First-principles data

With r²SCAN+rVV10, we obtain for YbAgSb (Pnma) a ΔH_f of -0.78 eV per atom.
Calculations on CeHfF7 (P21) with r²SCAN (remark: the magnetic order is undecided) yield a magnetic moment per atom of 0.11 Bohr magnetons per atom.
Calculations on MnReBr6 (P-62m) with r²SCAN+U yield a volume of 31.8 Å³/atom.
Calculations on Ni2CoTi (P63/mmc) with r²SCAN with spin-orbit coupling in second variation yield a MAE per unit volume K from r2SCAN of 0.22 MJ/m³, a magnetic anisotropy energy (MAE) per magnetic atom calculated with the r²SCAN functional of 0.063 meV and an orbital moment m_L of the most magnetic atom calculated with r²SCAN of 0.039 Bohr magnetons.
With DFT-LDA, we obtain for RhTaP (Pnma) (compare: mixture) a V_0 (LDA) of 13.63 Å³/atom and a LDA formation energy of -0.901 eV per atom.
With HSE, we obtain for Ba2Ag2BiSb (P-6m2) a ΔH_f of -0.86 eV per atom.
Calculations on Ag2SeS4 (Fmm2) with GGA-PBE yield a volume of 31.6 Å³/atom.
Calculations on Ca2BeF6 (C2) with HSE yield a theoretical minimum vertical gap between the valence and conduction bands of 9.83 eV and a ρ of 3.00 g/cm3.